DFT results

Task: estimate the r²SCAN, with HSE06's ε∞ result for Mg3MnS4 [P-43m].
Answer: highest piezoelectric coupling k² for thickness-longitudinal vibration 1.7 %, largest g33 over all crystal orientations 86.4 mV m/N, maximum energy harvesting figure of merit e31,f²/ε 1.4 GPa and max. thickness-shear k² 4.1 %

Task: estimate the r²SCAN+U, with HSE06's ε∞ result for CaLaFeSbO6 [P1].
Answer: highest piezoelectric coupling k² for thickness-longitudinal vibration 0.1 %, largest g33 over all crystal orientations 14.6 mV m/N, maximum energy harvesting figure of merit e31,f²/ε 0.5 GPa and max. thickness-shear k² 0.3 %

Task: estimate the r²SCAN+U, with HSE06's ε∞ result for rhombohedral BiFeO3 [R3c].
Answer: highest piezoelectric coupling k² for thickness-longitudinal vibration 34.3 %, largest g33 over all crystal orientations 108.9 mV m/N, maximum energy harvesting figure of merit e31,f²/ε 44.7 GPa and max. thickness-shear k² 52.1 %

Task: estimate the r²SCAN, with HSE06's ε∞ result for Mn₃PaO₆ [P1].
Answer: highest piezoelectric coupling k² for thickness-longitudinal vibration 9.6 %, largest g33 over all crystal orientations 91.1 mV m/N, maximum energy harvesting figure of merit e31,f²/ε 6.5 GPa and max. thickness-shear k² 7.9 %

Task: estimate the r2SCAN result for GaAlSb2 [R3m].
Answer: highest piezoelectric coupling k² for thickness-longitudinal vibration 0.3 %, highest longitudinal piezoelectric charge constant 2.5 pC/N, e33,max 0.21 C/m², largest transverse piezoelectric stress coefficient e31,f of a film clamped in plane 0.18 C/m², largest g33 over all crystal orientations 19.8 mV m/N and maximum energy harvesting figure of merit e31,f²/ε 0.3 GPa

Q: What does r²SCAN+rVV10 give for silicon monotelluride [Cmc2₁]?
A: The highest piezoelectric coupling k² for thickness-longitudinal vibration is 1.2 %, the highest longitudinal piezoelectric charge constant is 8.39 pC/N, the e33,max is 0.40 C/m², the largest transverse piezoelectric stress coefficient e31,f of a film clamped in plane is 0.29 C/m², the largest g33 over all crystal orientations is 63.1 mV m/N and the maximum energy harvesting figure of merit e31,f²/ε is 0.9 GPa.

Task: estimate the r²SCAN+rVV10 result for LiAlTe2 [I-42d].
Answer: highest piezoelectric coupling k² for thickness-longitudinal vibration 0.1 %, highest longitudinal piezoelectric charge constant 2.0 pC/N, e33,max 0.07 C/m², largest transverse piezoelectric stress coefficient e31,f of a film clamped in plane 0.09 C/m², largest g33 over all crystal orientations 30.1 mV m/N and maximum energy harvesting figure of merit e31,f²/ε 0.1 GPa

Task: estimate the r²SCAN+rVV10, with PBEsol+U's ε∞ result for Cd2MnTe3 [P3m1].
Answer: highest piezoelectric coupling k² for thickness-longitudinal vibration 0.2 %, largest g33 over all crystal orientations 33.0 mV m/N, maximum energy harvesting figure of merit e31,f²/ε 0.1 GPa and max. thickness-shear k² 0.5 %